Calculated properties

compound	space group	case	method	remark	result
NbPdSi	Pnma, no. 62	-1% isotropic strain within the (001) plane	PBEsol	-	N(E) within ~0.4 eV of EF 0.570 states/eV per atom; E_strain 3.200 meV/atom; mean in-plane stress σ∥ (positive = tensile) -3.474 GPa
Pd2Te3	R-3m, no. 166	-	LDA	-	N(E) within ~0.2 eV of EF 0.502 states/eV per atom
Ca2LiIn3Al4	P-4m2	-	HSE06	doubtful	N(E) within ~0.2 eV of EF 0.179 states/eV per atom
Hg2RhAl3	R-3m, no. 166	at 10 gigapascals	SCAN+rVV10	-	volume per atom 16 Å³ per atom